Formula  Symmetry  Theory  ΔHf [eV/atom]
InAl4As5  I-4  r2SCAN meta-GGA  -0.58
W₉Ir₉B₂  Pmm2  GGA-PBE  -0.28
ScTa₂B₄  Immm  GGA-PBE  -0.84
cubic antiperovskite Ca₃AuN  -  r2SCAN+rVV10  -0.85